[MS-B86bl] rhombohedral Ni2Co2RuSi10 (R3m), external pressure of 3 GPa: DOS near E_F (about ±0.4 eV) = 0.260 states/eV per atom
[PBEsol] monoclinic Al4Pt3CoNb4 (Pm), -2.4% strain along [010], no Poisson relaxation: DOS near E_F (about ±0.4 eV) = 0.586 states/eV per atom, energy difference ΔE with respect to the unstrained lattice = 7.022 meV per atom, uniaxial stress σ (positive in tension) = -6.015 GPa
[r²SCAN] tetragonal USb2 (P4/nmm), +0.5% uniaxial strain parallel to [100] (remark: doubtful: the cells may be in different spin or electronic states, so their differences needn't come from the stated change): DOS near E_F (about ±0.4 eV) = 1.373 states/eV per atom, maximum local spin moment = 2.111 μB [expt.: unstrained USb2 (ZrSiS type, P4/nmm): ordered moment = 1.9 μB (for U)]
[HSE06] trigonal Pt5S3Se6Te (P3m1): DOS near E_F (about ±0.4 eV) = 0.195 states/eV per atom
[r²SCAN-L] CrPt5P (P4/mmm), spins alternating (100) planes: DOS near E_F (about ±0.4 eV) = 0.765 states/eV per atom, maximum local spin moment = 3.114 μB
[PBEsol] trigonal Sn3Ge2Si (P3m1): DOS near E_F (about ±0.4 eV) = 0.163 states/eV per atom
[r²SCAN] monoclinic Pt2VSnSe8 (P2/m): DOS near E_F (about ±0.4 eV) = 0.290 states/eV per atom, spin polarization ratio near the Fermi energy = 43.06 %, maximum local spin moment = 1.619 μB
[WC] TaCo3 (R-3m): DOS near E_F (about ±0.4 eV) = 1.109 states/eV per atom